First-principles data

Q: What does PBE give for monoclinic F<sub>3</sub>H<sub>5</sub>Mg<sub>2</sub>Zn<sub>2</sub> [Cm, #8]?
A: The mean bond length at the F site for 3-fold coordination is 2.069 Å and the mean bond length at the H site for 3-fold coordination is 1.920 Å.